First-principles data

YSe2 (space group P21/c, no. 14) by r2SCAN + SOC (remark: The undoped crystal's own electrons and holes change the coefficient by 10 μV/K or more up to 10¹⁹ per cm³ at 600 K and up to 10¹⁹ at 900 K, and the second set's often at heavier doping and lower temperature too. Those values hang on the gap, and on giving electrons and holes the same relaxation time. r2SCAN usually makes a gap too narrow. HSE06 gives these bands a gap of 0.54 eV) → thermoelectric power of the undoped crystal along its lowest-resistivity direction at 300 K 468 μV K⁻¹, thermoelectric power of the undoped crystal along its lowest-resistivity direction at 600 K 308 μV K⁻¹, thermoelectric power of the undoped crystal along its lowest-resistivity direction at 900 K 262 μV K⁻¹, undoped Seebeck coefficient along the second-best conducting direction at 300 K 290 μV K⁻¹, undoped Seebeck coefficient along the second-best conducting direction at 600 K 191 μV K⁻¹, undoped Seebeck coefficient along the second-best conducting direction at 900 K 154 μV K⁻¹